Crystal & Case & Functional & Remark & Result \\
\hline
polar orthorhombic (Pca2_1) HfO$_2$, La on 12.5% of cation sites, Si on 6.25% of cation sites, compensating O vacancies on 3.12% of O sites & cell relaxed to zero stress, single Hf$_{26}$La$_4$Si$_2$O$_{62}$ SQS, lowest-energy polarization inversion path found with no imposed uniformity, 32 f.u. & HSE06 on r2SCAN+rVV10 geometries & - & computed energy gap (at the transition state) 5.5 eV \\
ZrO$_2$:La (Pca2₁, 6.25% cation-site substitution, 1.56% of O sites vacant for charge balance) & ε = -2% (biaxial), (111) film, Zr$_{30}$La$_2$O$_{63}$ SQS supercell, uniform P reversal, oxygen moving across the cation planes via a Pbcm structure & HSE06 on r2SCAN+rVV10 geometries & - & computed energy gap (at the transition state) 4.8 eV \\
polar Pca2₁ Hf$_{0.5}$Zr$_{0.5}$O$_2$ with cation-site fractions of 3.12% Mg and 6.25% Ta & stress-free, Zr$_{15}$Hf$_{14}$Ta$_2$MgO$_{64}$ SQS supercell, one configuration & PBEsol & not checked against measurements & computed energy gap (counting any defect levels) 3.7 eV \\
polar orthorhombic (Pca21) Hf0.5Zr0.5O2 with Sr on 6.25% of the cation sites and compensating vacancies on 3.12% of the O sites & (111) film at 0% biaxial strain, one quasi-random Hf15Zr15Sr2O62 cell, lowest unconstrained path found for polarization reversal in 32 formula units & HSE06 on r2SCAN+rVV10 geometries & - & computed energy gap (at the transition state) 5.3 eV \\